interstitial B near the interface of amorphous Al2O3 on amorphous InGaZn4O7, 1.2 Å into the amorphous InGaZn4O7 from interface 1, bonded to 3 O at charge +3, bonded to 3 O at charge +1 by hybrid DFT (HSE06) (remark: one site in one model; one charge is only metastable; the glass itself may hold the carrier; includes a wider rearrangement of the stack; not converged with the cell's size; its depth differs with its charge; this method missed its lab check) => thermodynamic transition level ε(+3/+1) relative to the valence band maximum of amorphous InGaZn4O7 3.23 eV, depth of the (+3/+1) defect level below the conduction band edge of amorphous InGaZn4O7 -0.76 eV, thermodynamic transition level ε(+3/+1) relative to the valence band maximum of amorphous Al2O3 3.05 eV, depth of the (+3/+1) defect level below the conduction band edge of amorphous Al2O3 2.39 eV
Si_Hf near the a-HfO2/a-InGaZn4O7 interface, 2.5 Å into the amorphous HfO2 from interface 1, at a site bonded to 7 O by DFT (r2SCAN) (remark: one site in one model; includes a wider rearrangement of the stack; involves a charge at which the stack's own anions bond to each other; not converged with the cell's size; the same calculation in HSE06 missed its lab check) => thermodynamic transition level ε(+2/0) relative to the valence band maximum of amorphous InGaZn4O7 0.63 eV